First-principles data

DFT-r2SCAN run on amorphous Ga-Zn-O with Ga:Zn = 1:2, O atom (bonded to 1 Ga and 2 Zn; 3.15 Å from the defect) at interstitial H (charge +1; as a hydroxyl; nearest metals Zn at 2.4 Å, Zn at 2.5 Å, Zn at 2.6 Å, Zn at 3.2 Å and Zn at 3.2 Å) (remark: such values missed their lab check; a learned potential made the glass) finished: electric quadrupole coupling constant C_Q of the O-17 nucleus = 4.68 MHz, quadrupolar asymmetry = 0.30
DFT-r2SCAN run on amorphous InGaZnO_x (In/Ga/Zn molar ratio 10/1/1), O atom (bonded to 4 In at 2.07 to 2.37 Å), defect-free, quenched sample 5 (remark: such values missed their lab check; a learned potential made the glass) finished: electric quadrupole coupling constant C_Q of the O-17 nucleus = 1.99 MHz, quadrupolar asymmetry = 0.51
HSE06 on r2SCAN geometries run on Ga2O3 with an amorphous structure, O atom (bonded to 3 Ga; 2.92 Å from the defect) at an O vacancy holding two H (charge 0; as two H on metals; the missing O was bonded to 3 Ga; nearest metals Ga at 1.7 Å, Ga at 2.1 Å, Ga at 2.9 Å, Ga at 3.2 Å and Ga at 3.5 Å) (remark: such values missed their lab check; a learned potential made the glass) finished: electric quadrupole coupling constant C_Q of the O-17 nucleus = 5.79 MHz
HSE06 on r2SCAN geometries run on a-InGaZnO4 model prepared by cooling at 3 K/ps, O atom (neighbours Ga at 1.78 Å (which has 4 O), Zn at 1.98 Å (4 O), In at 2.08 Å (6 O); 3.25 Å from the defect) at an O vacancy with one H 3.4 Å away (charge -1; as H on metal; the missing O was bonded to 2 Ga and 2 Zn; the metals nearest to the vacant site are Zn at 1.3 Å, Zn at 1.6 Å, Ga at 2.3 Å, In at 2.8 Å and Ga at 3.2 Å) (remark: such values missed their lab check; a learned potential made the glass; it may ionize in a larger cell; metals trap two of the electrons, and in HSE06 such forms are almost never as stable as charge +1) finished: electric quadrupole coupling constant C_Q of the O-17 nucleus = 5.01 MHz, quadrupolar asymmetry = 0.49
HSE06 on r2SCAN geometries run on amorphous InGaZnO_x (In/Ga/Zn molar ratio 1/4/1), O atom (bonded to 3 Ga; 2.66 Å from the defect) at interstitial H (charge -1; as H on metal; nearest metals In at 1.8 Å, Ga at 2.2 Å, Ga at 2.5 Å, Ga at 2.7 Å and In at 2.8 Å) (remark: such values missed their lab check; a learned potential made the glass; usually not the lowest form at this charge; includes a lasting rearrangement of the glass) finished: electric quadrupole coupling constant C_Q of the O-17 nucleus = 5.21 MHz
LAK on r2SCAN geometries run on amorphous In-Ga-O with In:Ga = 2:1, O atom (bonded to 2 In and 1 Ga; 2.98 Å from the defect) at interstitial H (charge -1; as H on metal; nearest metals In at 1.9 Å, In at 2.3 Å, Ga at 3.0 Å, Ga at 3.1 Å and In at 3.2 Å) (remark: such values missed their lab check; a learned potential made the glass; usually not the lowest form at this charge; the sign means little, as η is near 1) finished: electric quadrupole coupling constant C_Q of the O-17 nucleus = 4.72 MHz
LAK on r2SCAN geometries run on amorphous InGaZnO_x (In/Ga/Zn molar ratio 2/3/1), O atom (bonded to 2 In and 1 Ga; 3.23 Å from the defect) at an O vacancy (charge 0; the missing O was bonded to 3 In; nearest metals In at 1.8 Å, In at 2.0 Å, In at 2.5 Å, Zn at 3.4 Å and Ga at 3.5 Å) (remark: such values missed their lab check; a learned potential made the glass) finished: electric quadrupole coupling constant C_Q of the O-17 nucleus = 4.86 MHz
DFT-r2SCAN run on amorphous In-Ga-Zn oxide (In:Ga:Zn = 3:2:1), O atom (bonded to 2 In and 1 Ga; 2.65 Å from the defect) at interstitial H (charge -1; as H on metal; nearest metals Ga at 1.7 Å, In at 2.1 Å, In at 2.1 Å, In at 2.9 Å and Ga at 3.2 Å) (remark: such values missed their lab check; a learned potential made the glass; usually not the lowest form at this charge) finished: electric quadrupole coupling constant C_Q of the O-17 nucleus = 6.02 MHz, quadrupolar asymmetry = 0.37